low-density amorphous InGaZnO4 (5.24 g/cm³), Zn atom (bonded to 5 O; 2.73 Å from the defect) at interstitial H (charge -1; as H on metal; nearest metals Ga at 1.5 Å, Zn at 2.7 Å, Ga at 2.8 Å, Ga at 3.0 Å and In at 3.0 Å) by LAK on r2SCAN geometries (remark: such values missed their lab check; a learned potential made the glass; usually not the lowest form at this charge) -> ⁶⁷Zn quadrupole coupling constant (C_Q) -21.1 MHz
a-In–Ga–Zn–O with cation ratio In:Ga:Zn = 3:1:2, Zn atom (bonded to 4 O; 2.91 Å from the defect) at an O vacancy (charge 0; the missing O was bonded to 1 In, 1 Ga and 2 Zn; nearest metals Ga at 1.7 Å, In at 1.9 Å, Zn at 2.4 Å, Zn at 2.9 Å and Zn at 2.9 Å) by HSE06 on r2SCAN geometries (remark: such values missed their lab check; a learned potential made the glass; includes a lasting rearrangement of the glass) -> ⁶⁷Zn quadrupole coupling constant (C_Q) 19.9 MHz
amorphous In-Ga-Zn oxide (In:Ga:Zn = 5:1:3), Zn atom (bonded to 5 O at 1.98 to 2.35 Å), defect-free, quenched sample 1 by LAK on r2SCAN geometries (remark: such values missed their lab check; a learned potential made the glass; the sign means little, as η is near 1) -> ⁶⁷Zn quadrupole coupling constant (C_Q) 18.5 MHz
a-In–Ga–Zn–O with cation ratio In:Ga:Zn = 3:1:1, Zn atom (bonded to 4 O; to 5 O without the defect; 2.43 Å from the defect) at an O vacancy (charge 0; the missing O was bonded to 1 In and 3 Zn; nearest metals In at 1.2 Å, Zn at 2.0 Å, Zn at 2.4 Å, Zn at 2.8 Å and Zn at 3.3 Å) by LAK on r2SCAN geometries (remark: such values missed their lab check; a learned potential made the glass) -> ⁶⁷Zn quadrupole coupling constant (C_Q) 25.0 MHz
a-In–Ga–Zn–O with cation ratio In:Ga:Zn = 5:1:6, Zn atom (bonded to 4 O; 3.78 Å from the defect) at an O vacancy holding one H (charge +1; as H on metal; the missing O was bonded to 2 In and 2 Zn; nearest metals Zn at 2.0 Å, In at 2.3 Å, Zn at 2.4 Å, In at 2.5 Å and Zn at 2.9 Å) by DFT (r2SCAN) (remark: such values missed their lab check; a learned potential made the glass) -> ⁶⁷Zn quadrupole coupling constant (C_Q) -10.2 MHz, quadrupole asymmetry parameter η 0.60
amorphous In-Ga-Zn oxide (In:Ga:Zn = 4:1:1), Zn atom (bonded to 5 O; 3.37 Å from the defect) at interstitial H (charge +1; as a hydroxyl; nearest metals Zn at 2.4 Å, In at 2.5 Å, In at 2.6 Å, In at 2.7 Å and In at 2.7 Å) by DFT (r2SCAN) (remark: such values missed their lab check; a learned potential made the glass) -> ⁶⁷Zn quadrupole coupling constant (C_Q) 40.8 MHz, quadrupole asymmetry parameter η 0.65
a-In–Ga–Zn–O with cation ratio In:Ga:Zn = 2:1:2, Zn atom (neighbours O at 1.97, 2.01 and 2.03 Å; H at 1.61 Å; nearest metal Ga at 3.05 Å; 1.61 Å from the defect) at an O vacancy holding two H (charge +2; as one H on metal and a hydroxyl; the missing O was bonded to 2 In, 1 Ga and 1 Zn; nearest metals Zn at 1.9 Å, In at 2.2 Å, Ga at 2.4 Å, In at 2.6 Å and Zn at 3.2 Å) by LAK on r2SCAN geometries (remark: such values missed their lab check; a learned potential made the glass) -> ⁶⁷Zn quadrupole coupling constant (C_Q) -19.7 MHz, quadrupole asymmetry parameter η 0.87
amorphous In-Ga-Zn oxide (In:Ga:Zn = 1:3:6), Zn atom (bonded to 4 O; 2.51 Å from the defect) at interstitial H (charge -1; as a hydroxyl; nearest metals Zn at 2.5 Å, Zn at 2.6 Å, In at 2.7 Å, Ga at 3.0 Å and Zn at 3.0 Å) by HSE06 on r2SCAN geometries (remark: such values missed their lab check; a learned potential made the glass; it may ionize in a larger cell; metals trap two of the electrons, and in HSE06 such forms are almost never as stable as charge +1; includes a lasting rearrangement of the glass) -> ⁶⁷Zn quadrupole coupling constant (C_Q) 26.9 MHz